Within r2SCAN meta-GGA, W-for-Ir substitution at the Σ5 (310)[001] symmetric tilt grain boundary in IrAl of CsCl type (one solute atom per 0.85 nm²) (remark: not checked against measurements) is found to have a free-surface segregation energy from a substitutional site in bulk IrAl (negative if bound) (solute at its most stable site on either fracture surface) of 0.18 eV.